Within GFN1-xTB (tight binding), PbSi9 (space group No. 160) (at p = 2 GPa) is found to have a volume of 23.0 Å³ per atom.

Within rev-vdW-DF2, ordered Sn0.5Ge0.5O (space group No. 129) is found to have a m_h* (harmonic average over directions) of 2.735 mₑ.